compound  space group  case  functional  remark  result
Hf4AsN2S  P-6m2  on the lattice of Hf4AuN2S  optB88-vdW  -  density of states within about 0.2 eV of the Fermi level 0.396 states/eV per atom
monoclinic Ag2LiAsTe2Se2  C2  -  r²SCAN  doubtful: the gap is so narrow that the bands may be inverted  hole mass (harmonic mean over directions) 0.253 m_e
GaAlBi2  R3m  -  GGA-PBEsol  -  density of states within about 0.2 eV of the Fermi level 0.055 states/eV per atom
orthorhombic MgSiPAs  I2_12_12_1  -  HSE  -  computed band gap 1.89 eV
monoclinic ordered Sc0.25Ga0.25Al0.5N  P2/m  -  SCAN  -  computed band gap 2.11 eV
PdCu2In  P4/mmm  -  vdW-DF3-opt1  -  density of states within about 0.2 eV of the Fermi level 0.384 states/eV per atom; mean Fermi velocity 7.342 10⁵ m/s
rhombohedral NaYBi2O6  R3  lattice parameters set to NaScBi2O6 values  r²SCAN  -  computed band gap 1.31 eV
trigonal Rh2Ga2Ge  P-3m1  lattice parameters set to Co2Ga2Ge values  LDA  -  computed band gap 0.00 eV
Al2GeTe  I-42d  -  GGA-PBEsol  doubtful  mean electronic relative permittivity 11.87; long-wavelength refractive index (mean over directions) 3.445
BeHgZn2S4  R3m  -  PET-OMAD-S+D3(BJ) (machine-learned potential)  -  energy of formation -0.72 eV per atom
cubic Co3CuN  Pm-3m  -  LAK  -  energy of formation 0.06 eV per atom
tetragonal Hf4V3MoGa4  I-42m  -  PET-OMat-S (machine-learned potential)  -  transverse speed of sound in a polycrystal 2.021 km/s; elastic Debye temperature 263.2 K